Computed values

crystal & system & functional & remark & result \\
\hline
amorphous SiO$_{2}$ with a surface OH density of 4.1 nm⁻² & band of the O-H stretch of hydrogen-bonded OH bonded to Si (one mode per cell) at the reacting site after the step O-H* + O-MoOCl3* → (O)2MoOCl2* + HCl (earlier: MoOCl4 binds at O-H and loses Cl as HCl), 1.5 nm² cell & r²SCAN+rVV10 & such values missed their lab check in r2SCAN+rVV10; one small patch, and a learned potential made the glass; the product may have lower forms & ω$_{harm}$ 3543 cm-1; harmonic frequency with H replaced by D 2585 cm-1 \\
β-Si$_{3}$N$_{4}$(0001) (NH$_{2}$: 6.0 nm⁻², NH: 6.0 nm⁻²) & band of the antisymmetric deformation of CH3 bonded to O (4 modes per cell) at the reacting site after the step N-H* + Si(nPr)(OMe)3 → N-Si(nPr)(OMe)2* + MeOH, 1.5 nm² cell & DFT (PBEsol) & such values missed their lab check in r2SCAN+rVV10; the product may have lower forms & mean harmonic wavenumber weighted by IR intensity 1422 cm-1 \\
amorphous InGaZnO$_{4}$ with a surface OH density of 6.9 nm⁻² & band of the bend of OH bonded to Ga (one mode per cell) at the reacting site before the step O-SiH2(NHtBu)* + H2O → O-SiH2(OH)* + tBuNH2 (earlier: SiH2(NHtBu)2 binds at O-H and loses NHtBu as tBuNH2), 1.2 nm² cell & DFT (PBEsol) & such values missed their lab check in r2SCAN+rVV10; one small patch, and a learned potential made the glass & ω$_{harm}$ 843 cm-1 \\
bare Mo(110) & band of the C-C stretch of CH bonded to two C and Ru (mixed with the bend of CH bonded to two C and Ru; the higher in wavenumber of 2 such; 2 modes per cell) at the reacting site after the step RuCp2 → Ru(C5H5)* + C5H5*, 1.1 nm² cell & rev-vdW-DF2 & such values missed their lab check in r2SCAN+rVV10; the product may have lower forms & mean harmonic wavenumber weighted by IR intensity 1338 cm-1 \\